| crystal | symmetry | method | remark | result |
|---|---|---|---|---|
| SmRhBi | F-43m | GGA-PBE | 4f levels left out | theoretical band-gap energy 0.00 eV |
| KP3O8 | P-3 | r²SCAN | - | formation energy per atom -2.25 eV atom⁻¹ |